Calculated properties

| Crystal | Space group | Functional | Remark | Formation energy from the elements [eV per atom] | experiment |
|---|---|---|---|---|---|
| InFe$_3$Mg$_2$ | No. 166 | r2SCAN | - | 0.15 | - |
| Sb$_8$S$_9$ | No. 166 | PET-MAD-S 1.6 (machine-learned potential) | doubtful: it includes the strain energy of another functional's geometry | -0.21 | - |
| NiPt$_6$Ru | No. 123 | r2SCAN | doubtful | -0.03 | - |
| C$_6$H$_3$F$_3$ | No. 15 | PET-MAD-S 1.6 (machine-learned potential) | doubtful: it includes the strain energy of another functional's geometry | -0.54 | - |
| SnMg$_2$SiN$_4$ | No. 39 | PET-OMat-S (machine-learned potential) | - | -0.74 | - |
| NaMg2InSe4 | Ama2 | r2SCAN | - | -1.20 | - |
| Ag$_4$SeF$_2$ | No. 10 | vdW-DF-cx | - | -0.58 | - |
| Al$_4$Co$_3$Ag | No. 123 | r2SCAN | - | -0.42 | - |
| zinc-blende mercury selenide | - | RPA@r²SCAN | - | -0.20 | formation enthalpy -43.3 kJ/mol |
| Ti2PtSiGe | I4/m | r2SCAN | - | -0.81 | - |
| Sr$_4$PBiSe | No. 107 | HSE06 | - | -1.15 | - |
| AlY$_4$LaO$_9$ | No. 8 | PBEsol | - | -3.51 | - |